First-principles data

crystal; symmetry; system; method; result
TiHf2Te6; P-3m1; -; HSE06+D3(BJ); lowest optical-branch frequency at the BZ center (negative for an imaginary mode) 27.19 cm^-1
Sr3Bi2 (tristrontium dibismuthide); R-3; -; DFT (PBEsol); lowest optical-branch frequency at the BZ center (negative for an imaginary mode) 48.41 cm^-1
BeO2 (beryllium peroxide); Pa-3; (001)-plane biaxial strain: +2%; r2SCAN meta-GGA; "lowest optical-branch frequency at the BZ center (negative for an imaginary mode) 229.5 cm^-1; average high-frequency dielectric constant 3.512; mean long-wavelength refractive index 1.874"
V5Ru; Cmmm; +1.5% biaxial strain in the (100) plane; PET-OMAD-S (machine-learned potential); lowest optical-branch frequency at the BZ center (negative for an imaginary mode) 202.7 cm^-1
chalcopyrite copper aluminum disulfide; I-42d; pressurized to 2 GPa; DFT (PBEsol); "lowest optical-branch frequency at the BZ center (negative for an imaginary mode) 77.37 cm^-1; average lattice thermal conductivity at room temperature 8.512 W/m·K; lattice thermal conductivity perpendicular to the c axis at room temperature 8.523 W/m·K; lattice contribution to the c-axis thermal conductivity at room temperature 8.491 W/m·K; isotropic average of the lattice thermal conductivity tensor at room temperature in the absence of isotopic disorder 8.553 W/m·K"
Rh2LaP2; I4/mmm; -; PET-OMat-S (machine-learned potential); lowest optical-branch frequency at the BZ center (negative for an imaginary mode) 86.61 cm^-1
Al3Fe2Ca; P4/mmm; +1.12% shear deformation between [110] and [001]; MACE-MPA-0 (machine-learned potential); lowest optical-branch frequency at the BZ center (negative for an imaginary mode) 122.9 cm^-1
NiMo; Pmma; -; HSEsol; lowest optical-branch frequency at the BZ center (negative for an imaginary mode) 56.03 cm^-1
AlB2P3; P3m1; at 8 GPa; r2SCAN meta-GGA; lowest optical-branch frequency at the BZ center (negative for an imaginary mode) 113.3 cm^-1
Sc6SbAs3Se2; C2; -; r2SCAN meta-GGA; lowest optical-branch frequency at the BZ center (negative for an imaginary mode) 101.5 cm^-1
SnAg2MgS4; P-42m; -; r2SCAN meta-GGA; "lowest optical-branch frequency at the BZ center (negative for an imaginary mode) 30.17 cm^-1; average lattice thermal conductivity at room temperature 1.246 W/m·K; lattice thermal conductivity perpendicular to the c axis at room temperature 1.415 W/m·K"
InNi5P; P4/mmm; -; DFT (PBEsol); "lowest optical-branch frequency at the BZ center (negative for an imaginary mode) 129.8 cm^-1; ab-plane electron-phonon resistivity at room temperature 13.52 μΩ-cm; phonon-limited electrical resistivity ρ_c at room temperature 8.667 μΩ-cm; total EPC strength λ 0.090; electron mean free path λ (300 K) 23.86 nm"
TiBe5; P6/mmm; -; HSE06 hybrid DFT; lowest optical-branch frequency at the BZ center (negative for an imaginary mode) 292.2 cm^-1
Na2CaSiSTe3; Cm; -; HSE06 hybrid DFT; lowest optical-branch frequency at the BZ center (negative for an imaginary mode) 43.37 cm^-1
Cu2GaAl; C2/m; -; r2SCAN meta-GGA; lowest optical-branch frequency at the BZ center (negative for an imaginary mode) 106.8 cm^-1
Al2In3N4As; R3m; (10-10)-plane biaxial strain: -1%; r2SCAN meta-GGA; lowest optical-branch frequency at the BZ center (negative for an imaginary mode) 44.41 cm^-1
TaTiSi2C4; P3m1; -; MACE-MPA-0 (machine-learned potential); lowest optical-branch frequency at the BZ center (negative for an imaginary mode) 81.04 cm^-1
Ga2Ti6C; P4/mmm; -; DFT (PBEsol); lowest optical-branch frequency at the BZ center (negative for an imaginary mode) 139.0 cm^-1
AlIn3Sc3N7; R3m; -; MACE-MPA-0 (machine-learned potential); lowest optical-branch frequency at the BZ center (negative for an imaginary mode) 64.64 cm^-1
Hg2AgBSe4; I-4; (001)-plane biaxial strain: +1.6%; DFT-LDA; lowest optical-branch frequency at the BZ center (negative for an imaginary mode) 17.93 cm^-1
ordered NiS0.5Te0.5; P-4m2; -; DFT (PBEsol); lowest optical-branch frequency at the BZ center (negative for an imaginary mode) 49.63 cm^-1
Al2In2NP3; Amm2; (001)-plane biaxial strain: -4.5%; r2SCAN meta-GGA; lowest optical-branch frequency at the BZ center (negative for an imaginary mode) 45.41 cm^-1
Sr2SbH; P4/nmm; -; DFT (PBEsol); lowest optical-branch frequency at the BZ center (negative for an imaginary mode) 60.88 cm^-1
Zr2PtPd; Amm2; -; DFT (PBEsol); lowest optical-branch frequency at the BZ center (negative for an imaginary mode) 98.14 cm^-1
PbCdNa2S2Se2; Fmm2; -; PET-OMAD-S (machine-learned potential); lowest optical-branch frequency at the BZ center (negative for an imaginary mode) 33.60 cm^-1
In3Pd2TiZr2; Amm2; -; PET-OMat-S (machine-learned potential); lowest optical-branch frequency at the BZ center (negative for an imaginary mode) 74.78 cm^-1
ordered CuIn0.75Ga0.25O2; P-3m1; -; PET-MAD-S 1.6 (machine-learned potential); "lowest optical-branch frequency at the BZ center (negative for an imaginary mode) 24.59 cm^-1; average lattice thermal conductivity at room temperature 7.006 W/m·K; lattice thermal conductivity perpendicular to the c axis at room temperature 5.623 W/m·K; lattice contribution to the c-axis thermal conductivity at room temperature 9.772 W/m·K; isotropic average of the lattice thermal conductivity tensor at room temperature in the absence of isotopic disorder 7.045 W/m·K"
Au2BaSiO3Se; P1; -; SevenNet-0 (machine-learned potential); lowest optical-branch frequency at the BZ center (negative for an imaginary mode) 39.08 cm^-1
Cu2ScInO2Te2; P4mm; pressurized to 15 GPa; HSEsol; lowest optical-branch frequency at the BZ center (negative for an imaginary mode) 84.08 cm^-1
NiSi2 (nickel disilicide); Fm-3m; (110)-plane biaxial strain: -1.5%; CHGNet 0.3.0 (machine-learned potential); lowest optical-branch frequency at the BZ center (negative for an imaginary mode) -32.79 cm^-1
ordered Al0.5In0.5P0.25As0.25Sb0.5; Fmm2; uniaxial ε_[100] = +2%, ε_⊥ = 0; PET-OMat-S (machine-learned potential); lowest optical-branch frequency at the BZ center (negative for an imaginary mode) 59.89 cm^-1
Ti2PbO5; Pmmn; pressurized to 6 GPa; DFT (PBEsol); "lowest optical-branch frequency at the BZ center (negative for an imaginary mode) 31.77 cm^-1; average high-frequency dielectric constant 6.730; mean long-wavelength refractive index 2.594"